When gaseous AlMe2Cl (name: chlorodimethylaluminium (DMAC)) is calculated with binary-encounter-Bethe (BEB) theory on Hartree-Fock orbitals with an ωB97M-V threshold (remark: not checked against measurements), the electron-impact ionisation rate coefficient for Maxwellian electrons at kT = 2 eV is 2.2e-16 m³/s, the electron-impact ionisation rate coefficient for Maxwellian electrons at kT = 3 eV is 2.1e-15 m³/s, the electron-impact ionisation rate coefficient for Maxwellian electrons at kT = 5 eV is 1.5e-14 m³/s and the electron-impact ionisation rate coefficient for Maxwellian electrons at kT = 10 eV is 8.3e-14 m³/s. When gaseous InH(NMe3) (name: hydrido(trimethylamine)indium) is calculated with binary-encounter-Bethe (BEB) theory on Hartree-Fock orbitals with an ωB97M-V threshold (remark: not checked against measurements), the electron-impact ionisation rate coefficient for Maxwellian electrons at kT = 2 eV is 1.5e-15 m³/s, the electron-impact ionisation rate coefficient for Maxwellian electrons at kT = 3 eV is 7.1e-15 m³/s, the electron-impact ionisation rate coefficient for Maxwellian electrons at kT = 5 eV is 3e-14 m³/s and the electron-impact ionisation rate coefficient for Maxwellian electrons at kT = 10 eV is 1.2e-13 m³/s. When gaseous MoSF2 (name: difluorosulfidomolybdenum) is calculated with binary-encounter-Bethe (BEB) theory on Hartree-Fock orbitals with an ωB97M-V threshold (remark: not checked against measurements; Hartree-Fock's electronic state may differ from DFT's), the electron-impact ionisation rate coefficient for Maxwellian electrons at kT = 2 eV is 1.6e-16 m³/s, the electron-impact ionisation rate coefficient for Maxwellian electrons at kT = 3 eV is 1.4e-15 m³/s, the electron-impact ionisation rate coefficient for Maxwellian electrons at kT = 5 eV is 9.9e-15 m³/s and the electron-impact ionisation rate coefficient for Maxwellian electrons at kT = 10 eV is 5.5e-14 m³/s. When gaseous NbF5(OH2) (name: aquapentafluoroniobium) is calculated with binary-encounter-Bethe (BEB) theory on Hartree-Fock orbitals with an ωB97M-V threshold (remark: not checked against measurements; its ionization threshold is unsure; Hartree-Fock's electronic state may differ from DFT's), the electron-impact ionisation rate coefficient for Maxwellian electrons at kT = 2 eV is 1.2e-17 m³/s, the electron-impact ionisation rate coefficient for Maxwellian electrons at kT = 3 eV is 2.5e-16 m³/s, the electron-impact ionisation rate coefficient for Maxwellian electrons at kT = 5 eV is 3.6e-15 m³/s and the electron-impact ionisation rate coefficient for Maxwellian electrons at kT = 10 eV is 3.4e-14 m³/s. When gaseous RuOF (name: fluorooxoruthenium) is calculated with binary-encounter-Bethe (BEB) theory on Hartree-Fock orbitals with an ωB97M-V threshold (remark: not checked against measurements; Hartree-Fock's electronic state may differ from DFT's; a ground state's spin is unsure), the electron-impact ionisation rate coefficient for Maxwellian electrons at kT = 2 eV is 9.7e-17 m³/s, the electron-impact ionisation rate coefficient for Maxwellian electrons at kT = 3 eV is 8.8e-16 m³/s, the electron-impact ionisation rate coefficient for Maxwellian electrons at kT = 5 eV is 6.5e-15 m³/s and the electron-impact ionisation rate coefficient for Maxwellian electrons at kT = 10 eV is 3.8e-14 m³/s. When gaseous MoCp(CO)2(NO) (name: dicarbonyl(cyclopentadienyl)(nitrosyl)molybdenum) is calculated with binary-encounter-Bethe (BEB) theory on Hartree-Fock orbitals with an ωB97M-V threshold (remark: not checked against measurements; its ionization threshold is unsure; Hartree-Fock's electronic state may differ from DFT's), the electron-impact ionisation rate coefficient for Maxwellian electrons at kT = 2 eV is 1.2e-15 m³/s, the electron-impact ionisation rate coefficient for Maxwellian electrons at kT = 3 eV is 6.8e-15 m³/s, the electron-impact ionisation rate coefficient for Maxwellian electrons at kT = 5 eV is 3.5e-14 m³/s and the electron-impact ionisation rate coefficient for Maxwellian electrons at kT = 10 eV is 1.6e-13 m³/s. When gaseous Sn(SH) (name: (sulfanyl)tin) is calculated with binary-encounter-Bethe (BEB) theory on Hartree-Fock orbitals with an ωB97M-V threshold (remark: not checked against measurements), the electron-impact ionisation rate coefficient for Maxwellian electrons at kT = 2 eV is 1.1e-15 m³/s, the electron-impact ionisation rate coefficient for Maxwellian electrons at kT = 3 eV is 5.8e-15 m³/s, the electron-impact ionisation rate coefficient for Maxwellian electrons at kT = 5 eV is 2.5e-14 m³/s and the electron-impact ionisation rate coefficient for Maxwellian electrons at kT = 10 eV is 9.4e-14 m³/s. We ran binary-encounter-Bethe (BEB) theory on Hartree-Fock orbitals with an ωB97M-V threshold on gaseous PdCp (name: (cyclopentadienyl)palladium) (remark: not checked against measurements; Hartree-Fock's electronic state may differ from DFT's; a structure keeps a stray imaginary mode) and found that its electron-impact ionisation rate coefficient for Maxwellian electrons at kT = 2 eV is 1.4e-15 m³/s, its electron-impact ionisation rate coefficient for Maxwellian electrons at kT = 3 eV is 7e-15 m³/s, its electron-impact ionisation rate coefficient for Maxwellian electrons at kT = 5 eV is 3.2e-14 m³/s and its electron-impact ionisation rate coefficient for Maxwellian electrons at kT = 10 eV is 1.3e-13 m³/s. When gaseous InH3(OMe2) (name: (dimethyl ether)trihydridoindium) is calculated with binary-encounter-Bethe (BEB) theory on Hartree-Fock orbitals with an ωB97M-V threshold (remark: not checked against measurements), the electron-impact ionisation rate coefficient for Maxwellian electrons at kT = 2 eV is 3.9e-16 m³/s, the electron-impact ionisation rate coefficient for Maxwellian electrons at kT = 3 eV is 2.9e-15 m³/s, the electron-impact ionisation rate coefficient for Maxwellian electrons at kT = 5 eV is 1.7e-14 m³/s and the electron-impact ionisation rate coefficient for Maxwellian electrons at kT = 10 eV is 8.6e-14 m³/s. When gaseous AlMe3(PMe3) (name: trimethyl(trimethylphosphine)aluminium) is calculated with binary-encounter-Bethe (BEB) theory on Hartree-Fock orbitals with an ωB97M-V threshold (remark: not checked against measurements), the electron-impact ionisation rate coefficient for Maxwellian electrons at kT = 2 eV is 8.3e-16 m³/s, the electron-impact ionisation rate coefficient for Maxwellian electrons at kT = 3 eV is 5.9e-15 m³/s, the electron-impact ionisation rate coefficient for Maxwellian electrons at kT = 5 eV is 3.6e-14 m³/s and the electron-impact ionisation rate coefficient for Maxwellian electrons at kT = 10 eV is 1.8e-13 m³/s. We ran binary-encounter-Bethe (BEB) theory on Hartree-Fock orbitals with an ωB97M-V threshold on gaseous SbCl3(PH3) (name: trichloro(phosphine)antimony) (remark: not checked against measurements) and found that its electron-impact ionisation rate coefficient for Maxwellian electrons at kT = 2 eV is 3.9e-16 m³/s, its electron-impact ionisation rate coefficient for Maxwellian electrons at kT = 3 eV is 3.6e-15 m³/s, its electron-impact ionisation rate coefficient for Maxwellian electrons at kT = 5 eV is 2.5e-14 m³/s and its electron-impact ionisation rate coefficient for Maxwellian electrons at kT = 10 eV is 1.3e-13 m³/s. When gaseous Hf(NMe2)2 (name: bis(dimethylamido)hafnium) is calculated with binary-encounter-Bethe (BEB) theory on Hartree-Fock orbitals with an ωB97M-V threshold (remark: not checked against measurements; Hartree-Fock's electronic state may differ from DFT's), the electron-impact ionisation rate coefficient for Maxwellian electrons at kT = 2 eV is 3e-15 m³/s, the electron-impact ionisation rate coefficient for Maxwellian electrons at kT = 3 eV is 1.2e-14 m³/s, the electron-impact ionisation rate coefficient for Maxwellian electrons at kT = 5 eV is 4.8e-14 m³/s and the electron-impact ionisation rate coefficient for Maxwellian electrons at kT = 10 eV is 1.8e-13 m³/s.